Formula, Symmetry, Theory, Remark, Net magnetic moment [μB per atom]
Au2PdMn2, I4/mmm, r²SCAN, -, 0.00
K5Ag3F12, C2/m, r²SCAN, -, 0.00
LiAu, Fd-3m, PBE, -, 0.00
Gd2MoO4N, P-1, PBE, -, 0.00
GaAgTl2F6, R-3, r²SCAN, -, 0.00
V2O2F, I4/mmm, r2SCAN+rVV10, -, 0.00
double perovskite FeCoLa2O6, R-3, r2SCAN+rVV10, -, 0.50
Be4SrO5, C2, r2SCANh, -, 0.00
actinium oxyiodide, P4/nmm, PBE, -, 0.00
NaSbTeO6, P312, r²SCAN, -, 0.00
Cu3Pt2Gd, R3m, r2SCAN+rVV10, the magnetic order is undecided, 1.18
TaTiLaO6, P312, PBE, -, 0.00
Ga3Nb, I4/mmm, r²SCAN, -, 0.00
PaTaO5, Pma2, PBEsol, -, 0.00
Cd2Cu3CsS4, I-4m2, HSE06, -, 0.00
BiAg2SbS4, R-3m, r²SCAN, -, 0.00